formula; symmetry; method; result
GaPd₄Sr₂As₃; P4̄m2; r²SCAN; "minimum Pd–As interatomic distance 2.52 Å; minimum Pd–Ga interatomic distance 2.55 Å; minimum Sr–As interatomic distance 3.32 Å"
C₁₂H₁₃N₃O₅; P1̄; r2SCAN+rVV10; dNN(C–C) 1.38 Å
Nb₂Ta₄Si₃C₃; C2/c; r²SCAN; "minimum Ta–C interatomic distance 2.19 Å; minimum Nb–C interatomic distance 2.22 Å; minimum Nb–Si interatomic distance 2.64 Å"
NiKAsO₄; R3̄; r2SCAN+U; "minimum As–O interatomic distance 1.67 Å; minimum Ni–O interatomic distance 2.06 Å; minimum K–O interatomic distance 2.64 Å"
TaCu₆O₈; I422; r²SCAN; "minimum Cu–O interatomic distance 1.93 Å; minimum Ta–O interatomic distance 2.13 Å"
W₃Ta₄; Cm; r²SCAN; "dNN(W–W) 2.74 Å; minimum Ta–W interatomic distance 2.75 Å"
IrCu₂K₂O₆; R3̄m; r2SCAN+U; "minimum Cu–O interatomic distance 1.82 Å; minimum Ir–O interatomic distance 1.91 Å; minimum K–O interatomic distance 2.76 Å"
MoBaNaF₆; P312; r2SCAN+U; "minimum Mo–F interatomic distance 2.07 Å; minimum Na–F interatomic distance 2.28 Å; minimum Ba–F interatomic distance 2.61 Å"
copper(II) hexafluoroarsenate; P1̄; r2SCAN+rVV10; "minimum As–F interatomic distance 1.68 Å; minimum Cu–F interatomic distance 1.92 Å"
Ru₃Co₃Y₂B₄; P2/m; r²SCAN; "minimum Co–B interatomic distance 2.10 Å; minimum Ru–B interatomic distance 2.17 Å; minimum Y–B interatomic distance 2.95 Å"
PbGe₂O₆; P3̄1m; r²SCAN; "minimum Ge–O interatomic distance 1.88 Å; minimum Pb–O interatomic distance 2.20 Å"
AlMg₁₁Sr; C2/m; r²SCAN; "minimum Mg–Al interatomic distance 2.93 Å; dNN(Mg–Mg) 2.93 Å; minimum Sr–Mg interatomic distance 3.66 Å"